We ran r2SCAN+rVV10 on an F atom (in F4W; bonded to W, and to Zn of the surface) of the adsorbed product of the step WF5* → WF4* + F* (earlier: WF6 dissociates at its bond to F) on bare w-ZnO(10-10) (areal coverage of 0.75 per square nanometer) (remark: the product may have lower forms) and found that its bond distance R(F–W) is 2.07 Å, its F–Zn(surf) bond length is 2.00 Å and its height along the surface normal, measured from the adsorbate-free slab's topmost heavy atom is 1.6 Å.
When an F atom (bonded to W; one of 5 alike) of intact adsorbed WF6 on bare Ge(100) in the p(2×2) buckled-dimer reconstruction (areal coverage of 0.78 per square nanometer) is calculated with r2SCAN+rVV10 (remark: partly dissociated, with a bond stretched by over 18%), the bond distance R(F–W) is 1.87 Å and the height along the surface normal, measured from the adsorbate-free slab's topmost heavy atom is 1.9 Å.